DFT results

DFT (r2SCAN) predicts that AgAlSeS (I2_12_12_1, orthorhombic) has an ε(0) of 8.2.
DFT (r2SCAN) predicts that Pr4Si3S12 (R3c, rhombohedral) has an ε(0) of 22.2.